Calculated properties

formula & space group & case & theory & result \\
\hline
Ba$_{2}$MnSi$_{2}$O$_{7}$ (010) & C2/c & terminated by 2 Ba over 2 O & r2SCAN+U & shift of the outer Ba atoms toward the vacuum, relative to the slab midplane -0.37 Å \\
Te & R-3 & (02-21) surface, ending in Te over Te and Te & r2SCAN+rVV10 & shift of the outer Te atoms toward the vacuum, relative to the slab midplane -0.39 Å \\